| crystal | space group | system | theory | result |
|---|---|---|---|---|
| Ti3C | Immm | - | GGA-PBEsol | calculated E_gap 0.00 eV |
| Li2AgBiCl6 | R3, no. 146 | neutral lithium interstitial, supercell of 30 atoms | r²SCAN | net μ_spin per cell 1 μ_B; largest on-site spin moment 0.397 μ_B |